{"compound": "rutile WO2", "space_group": "No. 136", "method": "DFT (PBE)", "average DOS within approximately ±0.2 eV of the Fermi level [states/eV per atom]": 0.253}
{"compound": "CdSnS2", "space_group": "No. 99", "method": "LAK", "remark": "doubtful", "average DOS within approximately ±0.2 eV of the Fermi level [states/eV per atom]": 0.032}